First-principles data

L10 NiAu, spins antiparallel between neighbouring (100) planes
functional: PBE
net magnetic moment μ: 0.00 μB per atom